a 4-atom Co cluster on CH3-terminated Si(111), with one CH3 per top-layer Si atom (adsorbed without reacting with the surface) was studied in r2SCAN+rVV10 (remark: this method missed its lab check; may include a change of the surface itself; an atom lies within the surface; the lowest form lies wholly beneath the top layer; the two forms lie at unlike depths, so it's no preference of shape; its magnetic state differs between methods; the flat form isn't level), where its relative energy of the upright or heaped isomer with respect to the flat-lying isomer equals 3.11 eV.
Within HSE06+D3(BJ)//r2SCAN+rVV10, the Co_4 cluster on α-cristobalite SiO2(101) (2.4 OSiMe3/nm², 2.4 OH/nm²) (adsorbed without reacting with the surface) (remark: the same calculation in r2SCAN+rVV10 missed its lab check; may include a change of the surface itself; an atom lies within the surface; rests on an intact structure that is metastable against reacting with the surface; the program warned about an electronic state; the flat form isn't level) is found to have a relative energy of the upright or heaped isomer with respect to the flat-lying isomer of -0.33 eV.